Simulation summary

Calculations on a (1 0 1) slab of tetragonal V8W (I4/mmm) (5.7 Å film) with PBEsol+DMFT yield a maximum long-time d-shell magnetic moment in the paramagnetic phase of 0.637 Bohr magnetons, a max. instantaneous d moment of 2.109 Bohr magnetons and a mass enhancement factor of 1.427.

With PBEsol+DMFT, we obtain for tetragonal FePd6Hg (P4/mmm) a maximum long-time d-shell magnetic moment in the paramagnetic phase of 3.017 Bohr magnetons and a max. instantaneous d moment of 3.123 Bohr magnetons.